Simulation summary

NbTi4Ge3 in P-31m, (2-1-12) surface
functional: r²SCAN
γ_surf: 1.94 J/m^2